triclinic MnIn2SeS3 in P1 by r2SCAN+rVV10 => Mn RMS displacement per axis at 0 K 0.052 Å, In RMS displacement per axis at 0 K 0.043 Å, Se RMS displacement per axis at 0 K 0.046 Å, S RMS displacement per axis at 0 K 0.055 Å
Mn2CrGeS6 in R3 by DFT-r2SCAN => Mn RMS displacement per axis at 0 K 0.044 Å, Cr RMS displacement per axis at 0 K 0.043 Å, Ge RMS displacement per axis at 0 K 0.046 Å, S RMS displacement per axis at 0 K 0.051 Å